DFT results

Calculations on Au on Si's site next to N on Si's site in diamond cubic Si [Fd-3m] (charge +1, Cs symmetry, local vibrational mode: the highest of 2) with RPBE at r2SCAN's lattice yield a harmonic mode frequency ω (64-site supercell, Brillouin zone sampled at one point) of 623 cm^-1.
With rev-vdW-DF2, we obtain for the band of the bend of GeH bonded to three Ge (2 modes per cell) at the reacting site before the step AsH3(g) → AsH2* + H* (at two bonded surface atoms (bare Ge and bare Ge)) on H-terminated Ge(110) (apart from the reaction site) (supercell cross-section 1.4 nm²) an intensity-weighted band center in the harmonic approximation of 546 cm^-1.
With r2SCAN+rVV10, we obtain for a gain peak (mostly the antisymmetric deformation of CH3 bonded to O) in the infrared difference spectrum (after less before, reacting groups only, field normal to the surface, 20 cm-1 line width) of the step O-H* + Hf(OMe)4 → O-Hf(OMe)3* + MeOH on α-cristobalite SiO2(101) slab bearing 4.9 single silanols (≡Si-OH) per square nanometer of surface (supercell cross-section 1.6 nm²) (remark: such values missed their lab check in r2SCAN+rVV10; the product may have lower forms) a vibrational frequency in the harmonic approximation of 1487 cm^-1.
With DFT (r2SCAN), we obtain for F at an interstitial site (F(i)) in InGaZnO4 [P2/m] (Ga and Zn ordered in rows, charge -1, Cs symmetry, local vibrational mode: the 2nd highest of 3, mostly of atoms other than the defect's F) (remark: its lab check passed, but had no case like this) a vibrational frequency in the harmonic approximation of 740 cm^-1.
With r2SCAN+rVV10, we obtain for the band of the antisymmetric Hf-O stretch of O bonded to two Hf (mixed with the antisymmetric Hf-O stretch of O bonded to three Hf; one mode per cell) at the reacting site after the step (O)2HfCl2* + H2O → (O)2HfCl(OH)* + HCl (earlier: HfCl4 binds at O-H and loses Cl as HCl, then the grafted group loses Cl as HCl to another O-H) on hydroxylated m-HfO2(-111) with 2.3 terminal and 2.3 bridging OH groups per nm² (supercell cross-section 1.3 nm²) (remark: such values missed their lab check in r2SCAN+rVV10; the product may have lower forms) a vibrational frequency in the harmonic approximation of 727 cm^-1 and a harmonic frequency with H replaced by D of 728 cm^-1.
With r2SCAN+rVV10, we obtain for the band of the C-H stretch of CH3 bonded to N (the higher in wavenumber of 2 such; 2 modes per cell) at the reacting site after the step N-H* + SiMe3(NMe2) → N-SiMe2(NMe2)* + CH4 on β-Si3N4(0001) with 6.0 NH2 and 6.0 NH per nm² (1.5 nm² cell) (remark: such values missed their lab check in r2SCAN+rVV10; the product may have lower forms) an intensity-weighted band center in the harmonic approximation of 2990 cm^-1, a Morse estimate of the anharmonic vibrational wave number of 2863 cm^-1 and a harmonic frequency with H replaced by D of 2207 cm^-1.
With RPBE at r2SCAN's lattice, we obtain for the C-Ca pair (C(Al)–Ca(Al)) in corundum (Al2O3) (charge 0, C1 symmetry, local vibrational mode: the 3rd highest of 3, mostly of atoms other than the defect's C) (remark: its lab check passed, but had no case like this) a vibrational frequency in the harmonic approximation of 1053 cm^-1.
Calculations on the band of the umbrella of CH3 bonded to Si (3 modes per cell) at the reacting site after the step N-H* + SiMe3(NMe2) → N-SiMe3* + HNMe2 on AlN(10-10) surface with each top-layer Al capped by one NH2 and each top-layer N by one H (supercell cross-section 0.9 nm²) with r2SCAN+rVV10 (remark: the product may have lower forms) yield an intensity-weighted band center in the harmonic approximation of 1262 cm^-1 and a harmonic frequency with H replaced by D of 1003 cm^-1.
Calculations on interstitial H next to interstitial N in wurtzite GaN [P63mc] (charge +1, C1 symmetry, local vibrational mode: the highest of 7, mainly a stretch of N-H) with RPBE at r2SCAN's lattice yield a vibrational frequency in the harmonic approximation of 3095 cm^-1.
With DFT (r2SCAN), we obtain for the H-O pair (H(i)–O(i)) in 4H-SiC (4H polytype, charge +1, Cs symmetry, local vibrational mode: the highest of 7, mainly a stretch of C-H) a vibrational frequency in the harmonic approximation of 3038 cm^-1, an ω_harm (defect H → D) of 2224 cm^-1 and a wavenumber ν̃ in the harmonic approximation (C-13 rather than C-12 at a site 1.09 Å away from the defect's H) of 3030 cm^-1.
With ωB97X-D3(BJ), we obtain for gaseous Ir(O)H⁻ (doublet, anion of: hydridooxoiridium) a harmonic wavenumber of normal mode 1 of 3 in order of increasing frequency of 590 cm^-1, a harmonic wavenumber of normal mode 2 of 3 in order of increasing frequency of 934 cm^-1 and a harmonic wavenumber of normal mode 3 of 3 in order of increasing frequency of 2117 cm^-1.
With DFT (PBEsol), we obtain for the N-Ta pair (N(S)–Ta(Mo)) in 2H-MoS2 (2H polytype, at the measured lattice, charge 0, Cs symmetry, local vibrational mode: the 2nd highest of 4) a vibrational frequency in the harmonic approximation of 594 cm^-1.